At the HSE06 hybrid DFT level, Hf2Ni3 in Cmce shows a formation energy of -0.33 eV per atom.

According to r2SCAN meta-GGA, a tetragonal CaGaRh₂Si(100) slab in P4/nmm (8.2 Å thin film) has a mean distance to the nearest neighbour of 2.501 Å, a distance between the film's outermost nuclei of 6.314 Å and a shortest distance between two atoms of 2.304 Å.

At the DFT (PBEsol) level, Al incorporated on the Ni sublattice (AlNi) (site 1 of 5) in rhombohedral Fe₃Ni₅ in R3m (doped with 5% aluminum) shows a lattice constant a of 2.463 Å, a lattice constant c of 48.98 Å, a mean distance from the doped site to its 12 nearest neighbours of 2.501 Å and a change in volume per atom of 0.373 %.

At the PET-OMat-S (machine-learned potential) level, trigonal Mo₂P₄TaW in P3m1 shows a formation energy of -0.66 eV per atom.